{"formula": "Ge3Si", "sg": "Cmcm, orthorhombic", "xc": "HSE06 hybrid DFT", "calculated largest energy gap near the Fermi level [eV]": 0.826, "calculated HOMO-LUMO energy gap ΔEHL [eV]": 0.826}